DFT results

PtY3TeI2 (space group R3m, no. 160) | r2SCAN+rVV10 | formation energy: -1.46 eV/atom
GaNi4Tb (space group F-43m, no. 216) | r²SCAN | formation energy: -0.38 eV/atom
Rb2Li3InS4 (space group P4222) | GGA-PBEsol | formation energy: -1.20 eV/atom
Ni4As5 (space group P-6m2) | r²SCAN | formation energy: -0.24 eV/atom